Calculated properties

amorphous SiO2 with a methylated surface, used as a model of SiOCH, having 2.8 Si-CH3 and 1.4 OH per square nanometer, reaction O-H* + HfCp2Cl2 → O-Hf(C5H5)Cl2* + CpH (HfCp2Cl2 = dichlorobis(cyclopentadienyl)hafnium), at a gas pressure of 10 Pa, in a 1.45 nm² simulation cell | transition-state theory on optB88-vdW//r²SCAN+rVV10 (remark: r2SCAN+rVV10 missed its lab check on sticking probabilities; a lower path may exist; one patch of a glass that a learned potential made; the slab may have a lower form; with estimated vibrations) | log10 of the net rate per site in s⁻¹, ignoring competing reactions (150 °C) -3.5 | log10 of the net rate per site in s⁻¹, ignoring competing reactions (250 °C) -3.3 | log10 of the net rate per site in s⁻¹, ignoring competing reactions (350 °C) -3.2 | log10 of the net rate per site in s⁻¹, ignoring competing reactions (450 °C) -3.1